rutile TiO2 with 1 Si for Ti in 8 formula units, stress-free, space group C2/m, the ideal rutile cell's axes a ≤ b, single domain at 0 K and fixed strain; PBEsol (remark: the same calculation in r2SCAN+rVV10 missed its lab check; undoped rutile TiO2 comes out much too soft); minimum eigenvalue of the total (electronic + ionic) dielectric tensor 76.3; intermediate principal static relative permittivity 101; largest eigenvalue of the static dielectric tensor 151
(Zn, Ti)-codoped w-GaN with Zn on 25% and Ti on 25% of cation sites, stress-free, one quasi-random Ga24Zn12Ti12N48 cell; r²SCAN+rVV10; cell volume divided by the number of cation sites 23.33 Å3; lattice constant ratio (c/a) 1.608; average internal structural parameter u 0.3794
non-crystalline SiO2 with 4.1 surface OH groups per square nanometer, HfCl4 adsorbed on a full inhibitor layer of 2,2,6,6-tetramethyl-3,5-heptanedione (enol) (bound by Hthd + OH* → C11H19O2* + H2O; 1.4 per nm²), less one molecule per cell,, 1.45 nm² cell; transition-state theory on HSE06-D3(BJ)//r²SCAN+rVV10 (remark: not checked against measurements; one patch of a glass that a learned potential made; the slab has a lower form; with estimated vibrations); Arrhenius activation energy E_a,des for desorption of the intact molecule, T = 250 °C 1.56 eV; log10 of the rate coefficient for molecular desorption in s⁻¹ at 150 °C -0.9; log10 of the rate coefficient for molecular desorption in s⁻¹ at 250 °C 2.7; log10 of the rate coefficient for molecular desorption in s⁻¹ at 350 °C 5.1
4H-SiC, F dopant on a C site complexed with the C vacancy (F_{C}–V_{C}), 4H polytype, charge 0, spin 1/2, on the quasi-cubic site of C and the quasi-cubic site of C, about C1 symmetry; PBEsol on HSE06 geometries; total spin population on the C atoms 0.23 electrons; total spin population on the F atoms 0.09 electrons; total spin population on the Si atoms 0.68 electrons
gaseous IrF2Cl, name: chlorodifluoroiridium; ωB97M-V without VV10//ωB97X-D3(BJ); magnitude of the dipole moment 1.44 D
surface reaction Si2Cl6* → SiCl2SiCl3* + Cl* on the Si-terminated IrSi(011) surface (axes b < a < c); harmonic transition-state theory on rev-vdW-DF2 (remark: this method missed its lab check on barriers); log10 of the forward rate constant in s⁻¹ at 200 °C 5.2; log10 of the forward rate constant in s⁻¹ at 300 °C 6.4; log10 of the forward rate constant in s⁻¹ at 400 °C 7.3; lg(k_rev/s⁻¹) at 300 °C, site-normalised, unit coverages -9.6; log10 of the reactive sticking probability at 300 °C -6.0
Cl substituting for Si at the coincidence interface of B20 CoSi(001) with Ti(0001), substituting for Si 0.4 Å from the interface plane, one solute atom per 1.15 nm², matched at 6:15 surface cells, rotated by 0°, Ti strained by 3.4% and -0.5%; r2SCAN (remark: not checked against measurements; an idealized interface, with no sites tried inside the Ti; the partner has distorted; a lower structure may exist; a lower, rearranged form isn't counted; the host has moments that may be an artifact; the interface was relaxed in a higher electronic state); segregation energy E_seg (zero: solute substituting in bulk CoSi, negative: bound) -2.73 eV
gas-phase reaction Al(C2H5)2(acac) → AlH(C2H5)(acac) + C2H4, acac: acetylacetonate; optB88-vdW//PBE0-D3(BJ) (remark: the same calculation in ωB97M-V missed its lab check on main-group barriers); activation enthalpy ΔH‡ at 298 K, one step 202.3 kJ mol⁻¹
Si(100)-2×1:H, with a single H on every dimer atom, MoOF4 adsorbed, 1.18 nm² cell, gas at 10 Pa; transition-state theory on HSE06-D3(BJ)//r²SCAN+rVV10 (remark: not checked against measurements; an electron probably moves on adsorption); log10(equilibrium coverage) of the molecularly adsorbed species at 250 °C, as a fraction of sites and with reactions neglected -7.8
TaC (space group No. 225), interstitial Ag diffusion; PBEsol on r²SCAN geometries (remark: not checked against measurements); E_m (3D) 2.96 eV; highest saddle-point energy along the Ag diffusion path relative to bulk Ag 13.39 eV; ΔE (true interstitial − most stable form, on a host atom's site) 1.04 eV; E_m for the direct interstitial mechanism, solute never residing on a host site 1.92 eV
thiospinel CuIr2S4 (space group Fd-3m), r2SCAN structure; PBEsol; areal ballistic conductance for transport normal to the (001) plane 0.300 ×10¹⁵ S/m²; areal ballistic conductance for transport normal to the (110) plane 0.310 ×10¹⁵ S/m²; areal ballistic conductance for transport normal to the (111) plane 0.299 ×10¹⁵ S/m²
gas-phase reaction vtms → Si(CH2)(CH3)2 + C2H4, vtms: vinyltrimethylsilane, SiC5H12; optB88-vdW//PBE0-D3(BJ) (remark: not checked against measurements); molar enthalpy of reaction at 298 K 206.5 kJ mol⁻¹
the reaction SiH(CH3)2* → SiHCH3* + CH3* on Ru(0001); harmonic transition-state theory on r²SCAN+rVV10//rev-vdW-DF2 (remark: the same calculation in rev-vdW-DF2 missed its lab check on barriers); log10 of the forward rate constant in s⁻¹ at 200 °C 8.5; log10 of the forward rate constant in s⁻¹ at 300 °C 9.3; log10 of the forward rate constant in s⁻¹ at 400 °C 9.8
attack of aqueous F⁻, accompanied by NH4⁺, that breaks the Si–Si bond of the Si cluster model Si(OH)3-SiH3, 3 further explicit waters, etchant at 1 mol/L, its parts already together, an alternative to the lowest path found, associative path; ωB97M-V/SMD//B3LYP-D4 (remark: this method missed its lab check); effective activation Gibbs energy at 25 °C (maximum rise above the lowest preceding minimum, reactants included) 56.1 kJ mol⁻¹
non-crystalline Al2O3 carrying 7.2 OH per nm² of surface, surface O atom (bonded to H and 2 Al; donating an H bond to O; 2.6 Å below the adsorbate-free surface's top heavy atom) beside intact adsorbed HfI4, coverage 0.90 per nm²; r²SCAN+rVV10 (remark: one small patch, and a learned potential made the glass; the surface is metastable, as it has a lower form; a bond of the surface opens); interatomic distance between bonded O and H atoms 0.99 Å; smallest bonded O–Al distance 1.77 Å; longest O-Al bond distance 1.79 Å; H-bond distance between its own H and the accepting O atom 1.77 Å
F atom transfer from adsorbed AlFI to the Al-terminated Al3Ta(110) surface, leaving AlI*; harmonic transition-state theory on rev-vdW-DF2 (remark: this method missed its lab check on barriers); log10 of the forward rate constant in s⁻¹ at 200 °C 6.1; log10 of the forward rate constant in s⁻¹ at 300 °C 7.3; log10 of the forward rate constant in s⁻¹ at 400 °C 8.2